Computed values

Formula & System & Theory & Remark & Migration energy of the substitutional niobium–molybdenum vacancy complex along [$\bar{1}$11] [eV] & Migration energy of the substitutional niobium–molybdenum vacancy complex along [1$\bar{1}$2] [eV] \\
\hline
interphase-boundary diffusion of Nb along coincidence-matched Mo(110)/Ti-terminated TiN(111) & 14:13 coincidence cell, rotation angle 0.8°, TiN strained by 0.2% and -2.7% & PBEsol & the same calculation in r2SCAN missed its lab check; an idealized interface & 1.35 & 1.35 \\